DFT results

crystal, system, functional, remark, result
a-SiO2 (4.1 OH/nm²), "band of the O-H stretch of OH bonded to Hf and Si (one mode per cell) at the reacting site before the step O-H* + (O)2HfCl2* → (O)3HfCl* + HCl (earlier: HfCl4 binds at O-H and loses Cl as HCl, then the grafted group loses Cl as HCl to another O-H), cell covering 1.5 square nanometres", DFT-PBEsol, "not checked against measurements; one small patch, and a learned potential made the glass", per-cell infrared absorption intensity for light polarized normal to the surface 90 km/mol
underdense amorphous InGaZnO4 of density 5.24 g/cm³, "O atom (bonded to 1 In, 1 Ga and 1 Zn; 3.46 Å from the defect) at interstitial H (charge -1; as H on metal; nearest metals In at 1.8 Å, In at 1.9 Å, Zn at 2.6 Å, Ga at 2.8 Å and In at 3.4 Å)", DFT-r2SCAN, such values missed their lab check; a learned potential made the glass; usually not the lowest form at this charge; includes a lasting rearrangement of the glass, oxygen-17 quadrupolar coupling C_Q 5.14 MHz; electric field gradient asymmetry parameter 0.19